Task: estimate the r2SCAN-L result for Zr3Ag (Pm-3n).
Answer: formation energy 0.0 eV per atom

Q: What does r2SCAN0 give for 8H-SiC?
A: The computed smallest direct gap is 4.843 eV.
As measured, SiC (cubic, F-43m) has a smallest direct gap of 6.0 eV (300 K).